Computed values

When ZnBi₂TiO₆ (space group R3) is calculated with PBE, the energy of formation is -1.76 eV per atom.
We ran PBEsol on Ga2InBP4 (space group Pm) and found that its energy of formation is -0.17 eV per atom.
We ran rev-vdW-DF2 on CaCuGaP₂ (space group I4̄m2) and found that its energy of formation is -0.51 eV per atom.
We ran PET-OMAD-S (machine-learned potential) on ordered Cd₀.₇₅Zn₀.₂₅Se₀.₇₅Te₀.₂₅ (space group P3m1) and found that its energy of formation is -0.53 eV per atom.
We ran optB88-vdW on TaWNi₆ (space group P6̄m2) (remark: doubtful: it includes the strain energy of another functional's geometry) and found that its energy of formation is -0.20 eV per atom.
When Zr2CN (space group R-3m) is calculated with LDA, the energy of formation is -1.75 eV per atom.
We ran PBEsol on Ta₅VN₆ (space group Cm) and found that its energy of formation is -1.29 eV per atom.
When Si3C5 (space group P-43m) is calculated with PBE+D3(BJ) (remark: doubtful: it includes the strain energy of another functional's geometry), the energy of formation is 0.12 eV per atom.
We ran PBE on InGaAlAs₃ (space group P3m1) and found that its energy of formation is -0.33 eV per atom.
When SrSO₃ (space group P2₁/m) is calculated with SevenNet-l3i5 (machine-learned potential), the energy of formation is -2.17 eV per atom. In experiments on SrSO3 (phase not stated), the formation enthalpy is -1177 kJ/mol (298 K).
We ran SCAN on AgIn (space group P4mm) (starting from the P4mm structure) (remark: doubtful: it includes the strain energy of another functional's geometry) and found that its energy of formation is 0.03 eV per atom.
We ran PBE on Ba2BiNbO6 (space group P4/mmm) and found that its energy of formation is -2.33 eV per atom.
When ordered MgSn₀.₅Ge₀.₅O₂ (space group Cm) is calculated with LDA, the energy of formation is -1.91 eV per atom.
We ran MACE-MPA-0 (machine-learned potential) on CsLaBi (space group I4/mmm) and found that its energy of formation is -0.56 eV per atom.
When Pb2TiMnO6 (space group P4/mmm) is calculated with LDA, the energy of formation is -2.12 eV per atom.
When PbCd5Se6 (space group P3m1) is calculated with PBE, the energy of formation is -0.57 eV per atom.